Calculated properties

Q: What does LAK give for MgH2 (Imma, no. 74) (started as C2/m)?
A: The E − E_rutile is 96.76 meV/atom.